First-principles data

*SiH4 → *SiH3 + *H on Mo(110) predosed with silicon to 10.7 atoms nm⁻², 1.12 nm² of surface per periodic cell | RPBE//rev-vdW-DF2 | reverse activation barrier from the separately adsorbed products: 1.28 eV | saddle-point energy with respect to the gaseous reactant: 0.44 eV